Simulation summary

trigonal MgCdHgTe3 in P3m1 by GW (G0W0 from PBEsol) => computed direct band gap 0.808 eV
Cd2SSe in P3m1 by LDA => computed direct band gap 0.602 eV
Y2Ga3AlN6 in P3m1 by PBEsol => computed direct band gap 1.402 eV
BaCdTe2 in R-3m, at 6 GPa by PBE0@PBE => computed direct band gap 2.634 eV
monoclinic ordered Ge0.375Si0.625 in Pm, -2.4% uniaxial strain along [100] by LAK => computed direct band gap 0.460 eV
rhombohedral ZnCdSn2O6 in R3 by GW (G0W0 from PBE) => computed direct band gap 2.328 eV
InGaAlSb3 in P63mc by r2SCAN => computed direct band gap 0.147 eV
rhombohedral Cd2GaIn3O8 in R-3m, on the lattice of Zn2GaIn3O8 by HSE06@PBE => computed direct band gap 2.924 eV
HfO2 in Pa-3 by GW (G0W0 from PBE) => computed direct band gap 6.053 eV [expt.: HfO2 (phase not stated): smallest direct gap 5.9 eV]
trigonal Hf3S4Se2 in P-3m1 by HSE06@PBE => computed direct band gap 2.302 eV
ordered CoCl1.5Br1.5, atomically thin sheet by PBE => computed direct band gap 1.038 eV
orthorhombic ordered Sn0.5Si0.5O2 in Cmmm by HSE06 => computed direct band gap 4.303 eV